Calculated properties

| crystal | system | theory | remark | energy of the proposed path's top above the separately adsorbed reactants [eV] |
|---|---|---|---|---|
| reaction Mo(CH2CHCH2)Cp(CO)2* + O* → Mo(CH2CHCH2)Cp(CO)* + CO2* on Mo(110) precovered with 9.1 O per nm² | 1.75 nm² cell | RPBE//rev-vdW-DF2 | the barrier may be too high, as the path starts above the reactants' lowest state; a lower path, on which other bonds change too, may exist; no saddle, and the path may rise further | 1.68 |